Co3Cu (Immm, orthorhombic) / DFT-PBEsol / volume per atom 10.6 Å³ per atom
PdPtSi2 (Pmc21, orthorhombic) / DFT-PBEsol / electrical resistivity at 300 K 19.7 μΩ-cm
TaWPd6 (Cmmm, orthorhombic) / EAM (force field) / highest phonon frequency at q = 0 for the cell used in the calculation 199.3 cm⁻¹ / ΔH_mix relative to TaPd3 (I4/mmm) and WPd3 (I4/mmm) -0.411 meV/atom
Ni2Cu2Al (I4/mmm), +1% biaxial strain in the (001) plane / OFR2 / N(E) within ~0.2 eV of EF 0.452 states/eV per atom